DFT results

compound & case & method & remark & O 1s core-level binding energy shift relative to the O average in the defect-free film [eV] \\
\hline
underdense amorphous InGaZnO4 of density 5.24 g/cm³ & O atom (neighbours Zn at 1.84 Å (which has 3 O), Ga at 1.85 Å (4 O), Zn at 1.89 Å (3 O); 2.8 Å from the defect) at an O vacancy (charge +2; the missing O was bonded to 1 In and 3 Zn; nearest metals In at 2.2 Å, Zn at 2.3 Å, Zn at 2.4 Å, Zn at 2.5 Å and Ga at 3.6 Å) & LAK ΔSCF on r2SCAN geometries & not checked against measurements; a learned potential made the glass; includes a lasting rearrangement of the glass; without the cell's charged background, about 0.2 eV higher per unit of positive charge & 0.39 \\